DFT results

* ordered Cd<sub>0.5</sub>Zn<sub>0.5</sub>Se [I-42d], Se<sub>Cd</sub> center, under the most favorable growth conditions for the defect: r²SCAN+rVV10 with HSE06 band edges formation energy with Fermi level in mid gap 1.50 eV
* AlPd<sub>2</sub>Hf<sub>2</sub>Sb [I-42d], H<sub>i</sub> center, under the most favorable growth conditions for the defect: r²SCAN with HSE06 band edges (remark: further charges may be stable) formation energy with Fermi level in mid gap 1.03 eV
* Ga<sub>2</sub>CaP<sub>2</sub> [P6<sub>3</sub>/mmc], C<sub>P</sub> center, under the most favorable growth conditions for the defect: r²SCAN with HSE06 band edges formation energy with Fermi level in mid gap 0.94 eV
* Cu<sub>2</sub>AgPS<sub>4</sub> [Pmn2<sub>1</sub>], vanadium incorporated on the Cu sublattice, under the most favorable growth conditions for the defect: r²SCAN with HSE06 band edges formation energy with Fermi level in mid gap 2.58 eV